First-principles data

OH/H-terminated Si(100)-(2×1) (one of each per dimer, all OH on the same side of the dimer row), C atom (bonded to 3 H and Al; one of 2 alike) of intact adsorbed AlHMe2, adsorption density 0.85 nm⁻²; PBEsol ΔSCF on r2SCAN+rVV10 geometries (remark: its lab check passed, but had no case like this); carbon 1s ionisation energy referred to the adsorbate-free surface's vacuum level after calibration against a single measured line: 287.39 eV
clean TiN(100) surface, Cl atom (bonded to Si, and to Ti of the surface; Cl-Si 2.24 Å, Cl-surface Ti 2.62 Å; one of 2 alike) of intact adsorbed Si2Cl6, adsorption density 0.86 nm⁻²; PBEsol ΔSCF on r2SCAN+rVV10 geometries (remark: its lab check passed, but had no case like this; partly dissociated, with a bond stretched by over 18%); Cl 2p3/2 binding energy (referenced to the Fermi level, calibrated to one measured line): 199.34 eV